HSE12s gives Cu2In4AsPSe4 (C222) a theoretical band gap of 0.83 eV.

HSE06 predicts that aluminate sodalite Sr4Al6O12S has a theoretical band gap of 4.48 eV.

SOGGA11 gives ordered VNbS2.5Se1.5 (Pm) (no spin) a theoretical band gap of 0.00 eV.

HSE06 gives PdNiPtSi2 (Pmc2_1) a theoretical band gap of 0.00 eV.

rMS-RPBEl predicts that HfScRu (Pmmm) (+1.5% uniaxial strain along [010]) has a theoretical band gap of 0.00 eV.

HSE06 predicts that Ti8Ir3Ag (P4/mmm) has a theoretical band gap of 0.00 eV.

r2SCAN+D3(BJ) gives A7 elemental phosphorus (-3% biaxial strain in the (0001) plane) a theoretical band gap of 0.00 eV. As measured, unstrained P (A17, Cmce) has a band gap of 0.3 eV.

HSE06 gives RbAuF6 (R-3) (+1% biaxial strain in the (0001) plane) a theoretical band gap of 4.57 eV.